Simulation summary

ordered Sn0.5Ge0.5S0.5Se0.5 (R3m), +4.5% biaxial strain in the (0001) plane by PET-OMAD-S (machine-learned potential) => E_strained − E_unstrained 18.10 meV/atom, avg. in-plane stress (+ = tension) 2.733 GPa
ordered Mg0.25Zn0.75O (I-42m), +1% uniaxial strain along [100] by r²SCAN => E_strained − E_unstrained 0.207 meV/atom, applied uniaxial stress (σ > 0 for tension) 0.616 GPa